DFT results

- YbRh2Ge2 in #139: r2SCAN meta-GGA ε″ (interband, 3 eV) 10, ε″ (interband, 5 eV) 6.0
- Ni2GaAl2 in #164: r2SCAN meta-GGA ε″ (interband, 3 eV) 12, ε″ (interband, 5 eV) 11
- Pd3Cu2Au4 in #12: r2SCAN meta-GGA ε″ (interband, 3 eV) 10, ε″ (interband, 5 eV) 5.1
- lead sulphide in #221: r2SCAN meta-GGA ε″ (interband, 0.5 eV) 0.30, ε″ (interband, 0.75 eV) 0.25, ε″ (interband, 1 eV) 1.0, ε″ (interband, 1.25 eV) 2.1, ε″ (interband, 1.5 eV) 3.9, ε″ (interband, 2 eV) 6.3
- YNiCuAl in #160: r2SCAN meta-GGA ε″ (interband, 0.5 eV) 65, ε″ (interband, 0.75 eV) 39, ε″ (interband, 1 eV) 22, ε″ (interband, 1.25 eV) 15, ε″ (interband, 1.5 eV) 12, ε″ (interband, 2 eV) 12
- Sc4TiRh5 in #123: r2SCAN meta-GGA ε″ (interband, 3 eV) 9.7, ε″ (interband, 5 eV) 12
- Y2Zn5Al3 in Ibam: r2SCAN meta-GGA ε″ (interband, 3 eV) 19, ε″ (interband, 5 eV) 6.8
- Y2MgGa in #123: r2SCAN meta-GGA ε″ (interband, 0.5 eV) 37, ε″ (interband, 0.75 eV) 22, ε″ (interband, 1 eV) 33, ε″ (interband, 1.25 eV) 41, ε″ (interband, 1.5 eV) 31, ε″ (interband, 2 eV) 18
- Sr2RuPtIn4 in #38: r2SCAN meta-GGA ε″ (interband, 0.5 eV) 57, ε″ (interband, 0.75 eV) 35, ε″ (interband, 1 eV) 28, ε″ (interband, 1.25 eV) 26, ε″ (interband, 1.5 eV) 18, ε″ (interband, 2 eV) 14
- La2Ir4CuSi3 in #115: r2SCAN meta-GGA ε″ (interband, 3 eV) 12, ε″ (interband, 5 eV) 7.9
- ordered Sn0.5Ge0.5Sb in #166: r2SCAN+rVV10 ε″ (interband, 3 eV) 4.9, ε″ (interband, 5 eV) 1.4
- hcp cobalt metal: r2SCAN meta-GGA ε″ (interband, 3 eV) 14, ε″ (interband, 5 eV) 4.1